Computed values

low-density a-InGaZnO4 (ρ = 5.53 g/cm³), O atom (neighbours Ga at 1.84 Å (which has 4 O), Ga at 1.87 Å (4 O), Zn at 2.00 Å (4 O); 2.7 Å from the defect) at an O vacancy holding one H (charge -1; as H on metal; the missing O was bonded to 1 In, 1 Ga and 1 Zn; nearest metals Zn at 1.8 Å, In at 2.4 Å, Ga at 2.8 Å, In at 2.9 Å and Zn at 3.0 Å) by LAK on r2SCAN geometries (remark: such values missed their lab check; a learned potential made the glass; metals trap two of the electrons, and in HSE06 such forms are almost never as stable as charge +1; includes a lasting rearrangement of the glass) -> ¹⁷O NMR quadrupolar coupling parameter C_Q 5.70 MHz, EFG asymmetry parameter η 0.27